Formula, Space group, System, Method, Remark, Result
Pt2Al3, P-3m1, "J ∥ [-12-10] on (10-11), single crystal, Fuchs-Sondheimer-type diffuse surfaces with p = 0", r2SCAN + a Boltzmann size-effect model, not checked against measurements; its bulk resistivity comes from a calculation that missed its lab check, "ρ_film (5 nm, 295 K) 16.1 μΩ-cm; ρ_film (10 nm, 295 K) 11.2 μΩ-cm; ρ_film (20 nm, 295 K) 8.30 μΩ-cm"
Sr-site-substituted SrTiO3 in the perovskite structure (7 Ca per 8 f.u.), -, "single quasi-random supercell, zero stress", HSE06 on r2SCAN+rVV10 geometries, not checked against measurements, formation energy relative to 0.125 perovskite SrTiO3 + 0.875 perovskite CaTiO3 28.2 meV per formula unit
aqueous cleavage of the Si-P bond of SiH2(OH)-PH2 (a cluster model of phosphorus-doped silicon) by HF2⁻, -, "3 additional explicit water molecules, 1 M etchant, associative mechanism", PBE0-D3(BJ)/SMD//B3LYP-D4, "this method missed its lab check; rough, as its top isn't a saddle", "activation free energy at 25 °C (largest rise from the reactants or any earlier minimum) 47.5 kJ mol⁻¹; log10 k (Eyring, per bond, k in s⁻¹, 25 °C, 1 M etchant) 4.5"
amorphous phase of InGaZnO4 (270 K/ps quench), -, "O atom (bonded to 1 In, 1 Ga and 2 Zn; to 1 In, 1 Ga and 1 Zn without the defect; 2.92 Å from the defect) at an O vacancy (charge 0; the missing O was bonded to 1 In, 1 Ga and 2 Zn; nearest metals Ga at 1.5 Å, Zn at 1.8 Å, In at 2.3 Å, Zn at 2.6 Å and Ga at 3.4 Å)", r2SCAN, such values missed their lab check; a learned potential made the glass; the structure isn't a minimum in HSE06; includes a lasting rearrangement of the glass, ¹⁷O C_Q -1.86 MHz; electric-field-gradient (EFG) asymmetry η 0.84
(010) 180° domain wall in orthorhombic Pca21 Zr0.750Ti0.250O2, -, "tetragonal component switched, polar layers matched across the boundary, locally orthorhombic Pbca, one sample of random alloy disorder on 168 sites", r2SCAN+rVV10, -, average zirconium bond length within a domain 2.168 Å; average titanium bond length within a domain 2.013 Å; average bond length of Zr at the domain wall 2.160 Å; average bond length of Ti at the domain wall 2.066 Å
CH3OH on the Ni/Si-terminated (111) surface of NiSi, -, -, detailed balance with unit sticking on optB88-vdW//rev-vdW-DF2, the same calculation in rev-vdW-DF2 missed its lab check on binding energies, log10 of the thermal desorption rate constant k_des in s⁻¹ at 200 °C 8.2; log10 of the thermal desorption rate constant k_des in s⁻¹ at 300 °C 9.6; log10 of the thermal desorption rate constant k_des in s⁻¹ at 400 °C 10.5
"methylated amorphous SiO2 (a model of SiOCH), with 2.8 Si-CH3 and 1.4 OH per nm², carrying the product of O-H* + Mo(NtBu)2(NMe2)2 → O-Mo(NtBu)2(NMe2)* + HNMe2", -, "reaction Mo(NtBu)2(NMe2)* + H2 → MoH(NtBu)(NHtBu)(NMe2)*, surface cell area 1.45 nm²", ωB97M-V//r2SCAN+rVV10, not checked against measurements; one patch of a glass that a learned potential made; the reference surface relaxed to a lower form; the slab may have a lower form, "surface reaction barrier starting from the adsorbed state 1.70 eV; ΔE_TS (vs. separated reactants) 1.61 eV; final-state energy with products adsorbed, relative to reactants at infinite separation -0.22 eV"
the reaction CH3CH(CH3)NC(CH3)NC(CH2)CH2* + O* → CH3C(CH3)NC(CH3)NC(CH2)CH2* + OH* on Cu(111), -, -, harmonic transition-state theory on rev-vdW-DF2, this method missed its lab check on barriers, "log10 of the forward rate constant in s⁻¹ at 200 °C, per site at unit coverages 4.1; log10 of the forward rate constant in s⁻¹ at 300 °C, per site at unit coverages 5.7; log10 of the forward rate constant in s⁻¹ at 400 °C, per site at unit coverages 6.8; log10 of the reverse rate coefficient in s⁻¹ per surface site at 300 °C, for unit coverages of the reacting species 4.7"
amorphous In-Ga-Zn-O (In:Ga:Zn = 1:1:2), -, "O atom (bonded to 1 In and 2 Ga; 3.05 Å from the defect) at an O vacancy holding one H (charge +1; as H on metal; the missing O was bonded to 1 In, 1 Ga and 2 Zn; nearest metals In at 2.0 Å, Zn at 2.3 Å, Zn at 2.4 Å, Ga at 2.7 Å and Zn at 3.5 Å)", r2SCAN, such values missed their lab check; a learned potential made the glass; includes a lasting rearrangement of the glass, ¹⁷O C_Q 5.73 MHz; electric-field-gradient (EFG) asymmetry η 0.54
diamond cubic Si, Fd-3m, "interstitial Mo, net spin 1 μB at charge +1 and 0 μB at charge 0", HSE06 + one-dimensional multiphonon theory, "from an extrapolated curve; other routes probably dominate; such values missed their lab check badly, and real capture can be far faster", "hole capture cross-section σ_p at 300 K via direct multiphonon emission, defect charge q = 0 before capture 1.5e-16 cm²; hole capture cross-section σ_p at 150 K via direct multiphonon emission, defect charge q = 0 before capture 6.1e-17 cm²; hole capture cross-section σ_p at 450 K via direct multiphonon emission, defect charge q = 0 before capture 3e-16 cm²; hole capture coefficient C_p at 300 K by direct multiphonon capture, initial charge state 0 2.4e-09 cm³/s; apparent activation energy E_σ for hole capture at charge 0, from the cross-section near 300 K 0.04 eV"
diffusion of the Al vacancy along the coincidence interface of NiAl(110) with Ta-terminated WC-type TaN(0001), -, "matched at 13:20 surface cells, rotated by 16.1°, TaN strained by 1.5% and -0.6%", r2SCAN, this method missed its lab check; an idealized interface; may depend on the cell's width, "migration energy along [001] 2.50 eV; migration energy along [1-10] 2.50 eV; minimum migration barrier over directions, relative to the bulk value 0.51 eV; migration barrier in the easiest direction minus the bulk's, plus the segregation energy -0.84 eV"
"OH-terminated m-HfO2(-111) (terminal OH: 2.3 nm⁻², bridging OH: 2.3 nm⁻²)", -, "O atom (bonded to C and Hf, and to Hf of the surface) of intact adsorbed Hf(MeCp)2Me(OMe), surface concentration Γ = 0.76 nm⁻²", PBEsol ΔSCF on r2SCAN+rVV10 geometries, not checked against measurements, core-level O 1s binding-energy shift (relative to O bonded to C and Hf in gaseous Hf(MeCp)2Me(OMe)) 0.06 eV
"stepped (000-1) surface of 4H-SiC (bilayer step height), all other surface sites capped by H", -, "reaction SiH4(g) → SiH3* + H* (dissociative adsorption; SiH3 goes to the C atom and H to the Si atom) at an atom of a step's edge and a top atom bonded to it (bare Si and bare C), 2.62 nm² supercell", transition-state theory on HSE06-D3(BJ)//r2SCAN+rVV10, r2SCAN+rVV10 missed its lab check on barriers, log10 of the rate in s⁻¹ per unoccupied site for gas-phase reactant at 1 Torr crossing the barrier at 1100 °C 3.6; log10 of the rate in s⁻¹ per unoccupied site for gas-phase reactant at 1 Torr crossing the barrier at 1350 °C 3.5; log10 of the rate in s⁻¹ per unoccupied site for gas-phase reactant at 1 Torr crossing the barrier at 1600 °C 3.5; log10 of the rate constant in s⁻¹ from the adsorbed state at 1100 °C 10.8; log10 of the rate constant in s⁻¹ from the adsorbed state at 1350 °C 10.9
adsorbed Si atom on B20 RhSi(110) with Si termination, -, "unreconstructed surface, lowest-energy termination", RPBE + transition-state theory with r2SCAN vibrations, the same calculation in r2SCAN missed its lab check on pure metals' adatoms, "log10 D_defect (cm²/s) at 300 °C, ⊥ [001] -8.8; log10 of the surface mass-transport diffusivity δD (cm³/s) at 100 °C across [001], stoichiometric crystal -29.0; log10 of the surface mass-transport diffusivity δD (cm³/s) at 300 °C across [001], stoichiometric crystal -22.1; log10 of the surface mass-transport diffusivity δD (cm³/s) at 400 °C across [001], stoichiometric crystal -20.1"
sapphire (aluminium oxide), -, "Bi replacing Al, neutral defects, 1 × 10²⁰ cm⁻³, 300 K, RTA", PBEsol (partly with r2SCAN force constants) + T-matrix and Boltzmann transport, the same calculation in r2SCAN missed its lab check; may not be converged in the phonon mesh, cut-off frequency below which phonon modes account for 50% of the lattice heat conduction 5.4 THz; cutoff phonon mean free path for 50% accumulation of κ_lat 25 nm
transition state 3 in the aqueous-phase Si–O scission of the SiO2 model cluster SiF3-OSi(OH)F2 by H3PO4, -, "3 further explicit waters, etchant at 1 mol/L, associative path; at this point: Si-O breaks and H transfer", ωB97M-V/SMD//B3LYP-D4, -, IAO partial charge of the central Si 2.04 e; IAO charge q(O) of the leaving atom -0.93 e
"bare cubic TaN(100), distorted", -, "butylphosphonic acid adsorbed, 1.54 nm² cell, gas at 10 Pa", transition-state theory on optB88-vdW//r2SCAN+rVV10, not checked against measurements; a structure isn't fully relaxed; its electronic state is in doubt; the adsorbed molecule has all but reacted; the ideal slab's distortion is peculiar to this cell, "lg θ_eq for molecular adsorption at 250 °C, with no reactions considered 0.0"
surface decomposition of Ir(CH2CCH2)* to Ir* + CH2CCH2* over Ir(111), -, -, harmonic transition-state theory on RPBE//rev-vdW-DF2, -, "log₁₀ of the forward rate constant k_f (s⁻¹) at 200 °C 5.4; log₁₀ of the forward rate constant k_f (s⁻¹) at 300 °C 6.7; log₁₀ of the forward rate constant k_f (s⁻¹) at 400 °C 7.6; log10 of the reverse rate coefficient in s⁻¹ per surface site at 300 °C, for unit coverages of the reacting species 9.1"
the reaction cyclo[CH(SiI2)CHCHCHCH]* → (Cp)* + SiI2* on Si-terminated Mo3Si(110), -, -, RPBE//rev-vdW-DF2, "the barrier may be too low, as DFT didn't follow the whole path; the barrier may be far too high, as the path may not begin at the reactant's lowest pose", E_a from the adsorbed reactant 0.92 eV
wurtzite AlN, P63mc, "Ca on Al's site, charge -1", r2SCAN, such values missed their lab check, "nitrogen 1s initial-state chemical shift in binding energy, referenced to the perfect lattice and averaged over the 3 atoms in the lower-valued of 2 distinct sets lying 2.2 Å from the centre of the defect -1.46 eV; N 1s BE(defective) − BE(pristine), initial state only, single atom, higher-valued of 2 kinds of site at 2.2 Å from the defect centre -1.15 eV; N 1s initial-state CLS (binding-energy scale, perfect-crystal reference) of one atom at a distance of 3.0 Å from the defect centre -0.17 eV"
amorphous InZnO_x (In/Zn = 1/3), -, "Zn atom (bonded to 4 O; 2.75 Å from the defect) at interstitial H (charge +1; as a hydroxyl; nearest metals Zn at 2.3 Å, In at 2.7 Å, Zn at 2.7 Å, Zn at 2.8 Å and In at 2.8 Å)", HSE06 on r2SCAN geometries, such values missed their lab check; a learned potential made the glass, nuclear quadrupole coupling constant C_Q of ⁶⁷Zn 18.8 MHz
an adlayer of NO on Ru(10-11), -, 0.93 nm² cell, rev-vdW-DF2, -, "mean adsorption energy (per adsorbate, negative for favorable adsorption) at a surface density of 11.9 nm⁻² -2.73 eV; mean adsorption energy (per adsorbate, negative for favorable adsorption) at a surface density of 13.0 nm⁻² -2.64 eV; mean adsorption energy (per adsorbate, negative for favorable adsorption) at a surface density of 15.1 nm⁻² -2.46 eV"
amorphous In-Ga-Zn-O (In:Ga:Zn = 1:1:4), -, "O vacancy holding one H (charge 0; as H on metal; the missing O was bonded to 1 Ga and 2 Zn; nearest metals Ga at 1.8 Å, Zn at 1.9 Å, Zn at 2.1 Å, Zn at 3.2 Å and Zn at 3.2 Å)", LAK on r2SCAN geometries, not checked against measurements; a learned potential made the glass; this form is never the stable one in HSE06, "overall ESR hyperfine broadening from In, Ga and H nuclei (standard deviation σ) 80.6 mT; root-mean-square width of the entire electron spin resonance spectrum arising from indium, gallium and hydrogen hyperfine interactions (neglecting the nucleus that broadens it most) 7.6 mT; unpaired-spin participation ratio relative to the cell size (about 160 atoms) 0.043"
ordered inverse spinel zinc orthostannate, P4_122, "substitutional Hf on the Zn site (HfZn), Wyckoff site 4a, coordination number 6 with O ligands, mean distance 2.13 Å, optimal growth conditions for this dopant, elemental-referenced chemical potentials -5.8 eV (Hf) and -0.48 eV (Zn)", r2SCAN with HSE06 band edges + a hydrogenic model with r2SCAN's band mass, not checked against measurements, formation energy E_f of the defect with charge +1 for a Fermi level at the top of the valence band -1.27 eV; formation energy E_f of the defect with charge 0 for a Fermi level at the top of the valence band 1.98 eV